Calculated properties

r2SCAN+rVV10 predicts that Fe4W in I4/m (remark: doubtful) has a V/N of 11 Å³/atom. r²SCAN gives Ti4Al3 in P6/mmm a formation energy of -0.4 eV/atom. vdW-DF predicts that Sn5STe4 in R-3m (+2% biaxial strain parallel to (10-10)) has a calculated Eg of 0.0 eV. r2SCAN+D3(BJ) predicts that C8H18N2Se4 in C2/m has a formation energy of -0.1 eV/atom.